DFT results

compound	system	functional	remark	result
a-InGaZnO₄ with 6.9 surface OH sites per nm²	band of the bend of OH bonded to two Zn (the lower in wavenumber of 2 such; 2 modes per cell) at the reacting site after the step O-MoO2Cl* + H2O → O-MoO2(OH)* + HCl (earlier: MoO2Cl2 binds at O-H and loses Cl as HCl), lateral cell size 1.2 nm²	DFT-PBEsol	not checked against measurements; one small patch, and a learned potential made the glass; the product may have lower forms	IR intensity per cell with the field normal to the surface 17 km/mol
β-phase Si₃N₄ (0001) surface with areal densities of 6.0 NH₂/nm² and 6.0 NH/nm²	band of the antisymmetric deformation of CH3 bonded to O (mixed with the antisymmetric deformation of CH3 bonded to C; 2 modes per cell) at the reacting site after the step N-H* + Hf(MeCp)2Me(OMe) → N-Hf(MeCp)2(OMe)* + CH4, lateral cell size 1.5 nm²	DFT-PBEsol	not checked against measurements; the product may have lower forms; rough, from few k-points	in-plane IR intensity per cell (x + y) 16 km/mol
bare Ir(111)	band of the C-C stretch of CH3 bonded to C (mixed with the bend of CH bonded to two C and Ru; one mode per cell) at the reacting site after the step Ru(EtCp)2 → C14H17Ru* + H* (Ru(EtCp)2 dissociates at a C-H bond of an ethyl's CH3), 1.0 nm² cell	r²SCAN+rVV10	not checked against measurements; the product may have lower forms	IR intensity per cell with the field normal to the surface 0.0 km/mol
low-cristobalite SiO₂(101) (single-silanol coverage: 4.9 nm⁻²)	band of the Si-O stretch of OH bonded to Si (mixed with the motion of the slab's own bonds; the higher in wavenumber of 2 such; 3 modes per cell) at the reacting site after the step O-MoCl4* + BEt3 → O-MoEtCl3* + BEt2Cl (earlier: MoCl5 binds at O-H and loses Cl as HCl), lateral cell size 1.6 nm²	r²SCAN+rVV10	not checked against measurements; the product may have lower forms	IR intensity per cell with the field normal to the surface 16 km/mol
OH/H-terminated Si(100)-(2×1) (one of each per dimer, all OH on the same side of the dimer row)	band of the Si-O stretch of O bonded to Mo and Si (mixed with the symmetric Mo-O stretch of O bonded to Mo and Si; the higher in wavenumber of 2 such; one mode per cell) at the reacting site after the step O-H* + O-MoO2Cl* → (O)2MoO2* + HCl (earlier: MoO2Cl2 binds at O-H and loses Cl as HCl), lateral cell size 1.2 nm²	DFT-PBEsol	not checked against measurements; the product may have lower forms	IR intensity per cell with the field normal to the surface 81 km/mol
bare (1̄11) surface of monoclinic HfO₂	band of the antisymmetric deformation of CH3 bonded to Si (6 modes per cell) at the reacting site after the step SiMe3Cl → SiMe3* + Cl*, lateral cell size 1.3 nm²	r²SCAN+rVV10	not checked against measurements; the product may have lower forms	IR intensity per cell with the field normal to the surface 4.9 km/mol
clean Ru(0001)	band of the C-H stretch of CH2 bonded to C and three Ru (the higher in wavenumber of 2 such; one mode per cell) at the reacting site before the step Et* + H* → C2H6 (earlier: C2H6 dissociates at a bond to H), lateral cell size 1.0 nm²	r²SCAN+rVV10	not checked against measurements	IR intensity per cell with the field normal to the surface 1.9 km/mol
clean Mo(110)	band of the antisymmetric stretch of H bonded to Mo and Si (mixed with the symmetric stretch of H bonded to Mo and Si; 2 modes per cell) at the reacting site before the step SiH3* → SiH2* + H* (earlier: SiH4 dissociates at its bond to H), lateral cell size 1.1 nm²	rev-vdW-DF2	not checked against measurements	IR intensity per cell with the field normal to the surface 2.9 km/mol
bare AlN(10-10)	band of the umbrella of CH3 bonded to N (mixed with the antisymmetric deformation of CH3 bonded to N; 7 modes per cell) at the reacting site after the step Hf(NMe2)4 → Hf(NMe2)3* + NMe2*, 0.9 nm² cell	DFT-PBEsol	not checked against measurements; the product may have lower forms; rough, from few k-points	in-plane IR intensity per cell (x + y) 72 km/mol
(NH₂ + H)/GaN(101̄0) at full coverage (one NH₂ atop each surface Ga, one H atop each surface N)	band of the scissor of NH2 bonded to Ga (2 modes per cell) at the reacting site after the step N-H* + HfCl4 → N-HfCl3* + HCl, lateral cell size 1.0 nm²	r²SCAN+rVV10	not checked against measurements; the product may have lower forms	IR intensity per cell with the field normal to the surface 7.1 km/mol
pristine β-Ga₂O₃(010)	band of the antisymmetric deformation of CH3 bonded to N (4 modes per cell) at the reacting site after the step SiMe3(NMe2) → SiMe3* + NMe2*, lateral cell size 1.4 nm²	rev-vdW-DF2	not checked against measurements; the product may have lower forms	IR intensity per cell with the field normal to the surface 6.9 km/mol
hydroxylated α-Al2O3(0001), with 15.3 bridging OH per nm²	band of the Si-O stretch of O bonded to two Al and Si (one mode per cell) at the reacting site after the step O-H* + O-SiMe2(NMe2)* → (O)2SiMe2* + HNMe2 (earlier: SiMe2(NMe2)2 binds at O-H and loses NMe2 as HNMe2), 1.4 nm² cell	rev-vdW-DF2	not checked against measurements; the product may have lower forms	IR intensity per cell with the field normal to the surface 130 km/mol
SH/H-terminated Ge(100)-(2×1) (one of each per dimer, all SH on the same side of the dimer row)	band of the bend of SH bonded to Ge (the higher in wavenumber of 2 such; one mode per cell) at the reacting site before the step S-H* + SiMe3(NMe2) → S-SiMe3* + HNMe2, lateral cell size 1.3 nm²	r²SCAN+rVV10	not checked against measurements	IR intensity per cell with the field normal to the surface 0.9 km/mol
clean W(110)	band of the symmetric W-O stretch of O bonded to Mo and two W (mixed with the Mo-O stretch of O bonded to Mo and two W; one mode per cell) at the reacting site before the step MoO2Cl* → MoO2* + Cl* (earlier: MoO2Cl2 dissociates at its bond to Cl), lateral cell size 1.1 nm²	rev-vdW-DF2	not checked against measurements; other bonds also changed, which the equation doesn't show	IR intensity per cell with the field normal to the surface 1.3 km/mol
clean Al(111)	band of the C-C stretch of CH3 bonded to C (mixed with the wag of CH2 bonded to C and Ru; rock of CH2 bonded to C and Ru; the higher in wavenumber of 2 such; one mode per cell) at the reacting site after the step Ru(dmbd)(CO)3 → Ru(dmbd)(CO)2* + CO* (dmbd = 2,3-dimethylbutadiene), lateral cell size 1.1 nm²	r²SCAN+rVV10	not checked against measurements; the product may have lower forms	IR intensity per cell with the field normal to the surface 0.1 km/mol
bare Rh(111)	band of the rock of CH3 bonded to Al (mixed with the Al-C stretch of CH3 bonded to Al; 2 modes per cell) at the reacting site before the step Cl* + AlMe2* → AlMe2Cl (earlier: AlMe2Cl monomer dissociates at its bond to Cl), 1.0 nm² cell	rev-vdW-DF2	not checked against measurements	IR intensity per cell with the field normal to the surface 9.7 km/mol
Si₀.₂₅Ge₀.₇₅(001)(2×1) with chemisorbed H on all spectator sites	band of the rock of GeH3 bonded to Si (mixed with the motion of the slab's own bonds; 4 modes per cell) at the reacting site after the step Ge2H6(g) → GeH3* + GeH3* (at the two atoms of one dimer (bare Si and bare Si)), lateral cell size 2.5 nm²	r²SCAN+rVV10	not checked against measurements; the product may have lower forms	IR intensity per cell with the field normal to the surface 0.6 km/mol